When ZnK2O2 (space group No. 72) is calculated with DD-RSH-CAM, the theoretical bandgap energy is 5.8 eV.
We ran HSE06 on Al2GaInP4 (space group No. 111) and found that its theoretical bandgap energy is 2.3 eV.
When KCsSb2SSe3 (space group No. 1) (-0.75% biaxial strain parallel to (001)) is calculated with CAM-B3LYP, the theoretical bandgap energy is 4.8 eV.
When ScLiSe2 (space group No. 164) is calculated with HSE06, the theoretical bandgap energy is 1.9 eV.